Simulation summary

At the RPBE level, a lone Mo atom adsorbed on Cu(110) with both in-plane lattice constants expanded by 3% (remark: not checked against measurements; the adatom is metastable, as it's lower once it enters or rearranges the surface) shows a hopping diffusion barrier in the easiest direction of 0.146 eV, a hopping diffusion barrier in the second easiest direction of 1.209 eV and a barrier for exchange with a surface atom of 0.170 eV.
According to rev-vdW-DF2, an isolated Rh adatom on O-covered Mo(110) (0.5 ML O in threefold hollows, 2×1 structure) (remark: the same calculation in r2SCAN+rVV10 missed its lab check on barriers; the adatom is metastable, as it's lower once it enters or rearranges the surface) has a hopping diffusion barrier in the easiest direction of 0.825 eV and a hopping diffusion barrier in the second easiest direction of 1.381 eV.
According to PBEsol, a single W adatom on W(110) with Sn in a quarter of its top layer (remark: not checked against measurements; the added element's arrangement is assumed) has a hopping diffusion barrier in the easiest direction of 2.288 eV and a barrier for exchange with a surface atom of 2.096 eV.
According to RPBE, Pt_1 on Ru(0001) (remark: the same calculation in r2SCAN+rVV10 missed its lab check on barriers) has a hopping diffusion barrier in the easiest direction of 0.235 eV.
According to r2SCAN+rVV10, a single Mo adatom on the Co_0.75Au_0.25 top layer of Co(0001) (remark: not checked against measurements; functionals disagree on its spin; the added element's arrangement is assumed) has a hopping diffusion barrier in the easiest direction of 0.609 eV and a barrier for exchange with a surface atom of 1.250 eV.
According to RPBE, an individual ruthenium atom adsorbed on the (111) surface of iridium under an equibiaxial compressive strain of 1.5% (remark: not checked against measurements) has a hopping diffusion barrier in the easiest direction of 0.227 eV.